First-principles data

- amorphous gallium zinc oxide with an atomic Ga:Zn ratio of 5:1, O atom (bonded to 3 Ga; 2.31 Å from the defect) at interstitial H (charge +1; as a hydroxyl; nearest metals Ga at 2.3 Å, Ga at 2.4 Å, Ga at 2.5 Å, Ga at 2.5 Å and Ga at 3.1 Å): DFT-r2SCAN (remark: such values missed their lab check; a learned potential made the glass) quadrupole coupling C_Q of ¹⁷O 4.61 MHz, field-gradient asymmetry η 0.45
- Ir(CH3C(O)CHC(CH2)O) adsorbed on Si-terminated IrSi(011) (axes b < a < c): optB88-vdW//rev-vdW-DF2 (remark: the same calculation in rev-vdW-DF2 missed its lab check) formation energy (against Ir(s), CH4(g), H2O(g) and H2(g)) 4.69 eV
- 4H-SiC in No. 186, interstitial Mo (Mo$_\text{i}$): G0W0@r2SCAN + r2SCAN relaxation energies (remark: a lower state may be missing; less sure for a partly filled d or f shell; an unsure finite-size correction; the host's gap may be too narrow; not converged with the cell's size; not checked against measurements) transition level above valence band (+3/+2) 0.50 eV
- F_i in a-InGaZnO$_{4}$, at a site where it rests at charge -1 as a fluoride ion, with F bonded to Zn at 2.16 Å, In at 2.24 Å, Fermi level at the conduction band minimum, against ½F2: DFT-HSE06 (remark: a learned potential made the glass; not checked against measurements; one site in one model) formation energy (charge -1) -3.11 eV
- the gas-phase ion-pair formation e⁻ + PCl2(NEtMe) → PCl(NEtMe)⁺ + Cl⁻ + e⁻: B2GP-PLYP-D3(BJ)//ωB97X-D3(BJ) (remark: not checked against measurements) thermochemical threshold energy at 0 K 6.39 eV
- fluorinated anatase TiO2(101), with 5.2 terminal F and 5.2 bridging F per nm², surface F atom (bonded to Ti; level with the surface's top heavy atom; one of 6 alike): HSE06 ΔSCF on r2SCAN+rVV10 geometries (remark: its lab check passed, but had no case like this) core-level F 1s binding energy (from the vacuum level, calibrated to one measured line) 691.27 eV
- zinc-blende InP, P vacancy, charge +1: r2SCAN + T-matrix (remark: not checked against measurements; the defect's scattering is probably a little low; a weak resonance can come from the cell's size; a lower structure may have been missed; this charge state may not be the stable one) resonant phonon-scattering frequency 1.0 THz
- 1H-MoS$_{2}$ monolayer, free-standing, with one top-side S point vacancy and one V atom, where it lands from below: r2SCAN+rVV10 Bader charge of V 1.11 e, Hirshfeld moment of V 3.05 μB, net spin moment 5 μB, shortest V-S distance 2.34 Å, shortest V-Mo distance 2.90 Å
- CH$_{3}$C(CH)CH* dissociation into CH$_{3}$CCH* and CH* on the Al/Ir-terminated IrAl(110) surface: harmonic transition-state theory on RPBE//rev-vdW-DF2 log10 of the forward rate constant in s⁻¹ (200 °C) -3.7, log10 of the forward rate constant in s⁻¹ (300 °C) -1.0, log10 of the forward rate constant in s⁻¹ (400 °C) 1.0, log10 of the backward rate constant in s⁻¹ (300 °C, per site at unit coverages) 1.2
- one Au atom on suspended single-layer 1H-WSe$_{2}$ with a vacancy cluster of one W plus three nearest-neighbour Se atoms, cut from the top face, at its deepest site: r2SCAN+rVV10 height above the sheet's mid-plane -0.47 Å, Bader charge of Au -0.22 e, Hirshfeld moment of Au 0.03 μB, net spin moment 1 μB, shortest Au-Se distance 2.48 Å, shortest Au-W distance 2.94 Å
- an isolated pair of neutral Rb and Pt atoms, lowest electronic state found, head-on collision, by centre-of-mass energy: scalar-relativistic ωB97M-V (remark: not checked against measurements) distance of closest approach (at 300 eV) 0.950 Å, distance of closest approach (at 1000 eV) 0.707 Å, distance of closest approach (at 3000 eV) 0.518 Å
- rock-salt MgO, substitutional C on the O site (C$_\text{O}$), charge +2, spin 1, about C2v symmetry, nucleus: Mg with 5 O at 1.90 to 2.16 Å and 1 C at 2.10 Å, 2.1 Å from the atom with the most spin, mean of 2 alike: DFT-HSE06 (remark: this charge is never the stable one) quadrupole coupling eQVzz/h of ²⁵Mg 9.28 MHz, field-gradient asymmetry η 0.29, net spin on the atom (in its Voronoi cell) 0.041 electrons, net s spin on the atom (in its PAW sphere) -0.001 electrons, net p spin on the atom (in its PAW sphere) 0.005 electrons, net d spin on the atom (in its PAW sphere) 0.008 electrons
- wurtzite Al0.67Sc0.33N with La on 16.7% of the cation sites, (0001) film at +3% biaxial strain, one quasi-random Al24Sc16La8N48 cell, lowest unconstrained path found for polarization reversal in 48 formula units: HSE06 on r2SCAN+rVV10 geometries calculated band gap (at the transition state) 3.08 eV
- benzaldehyde adsorbed on Si0.5Ge0.5(100)-(2×1), with one H on each dimer atom, coverage 0.82 per nm², intact: r2SCAN+rVV10 (remark: one random arrangement of the alloy; at best metastable, as a reacted form is lower in r2SCAN+rVV10) net Bader charge on the adsorbate -0.03 e, vacuum level shift on adsorption -0.83 eV
- the gas-phase dissociative electron attachment e⁻ + SnH2Ph → SnH2 + Ph⁻: ωB97M-V//ωB97X-D3(BJ) (remark: not checked against measurements) thermochemical threshold energy at 0 K 1.04 eV
- wurtzite AlN, substitutional Gd on the Al site (Gd$_\text{Al}$): r2SCAN with HSE06 band edges + a polaron self-interaction correction zero phonon line (electron capture at charge +1) 5.04 eV, relaxation energy (electron capture at charge +1) 0.68 eV, mean phonon energy (electron capture at charge +1) 72 meV, lower bound on the Huang Rhys factor (electron capture at charge +1) 9.4, classical barrier to nonradiative capture (electron capture at charge +1) 7.01 eV, emission width at 300 K (electron capture at charge +1) 0.55 eV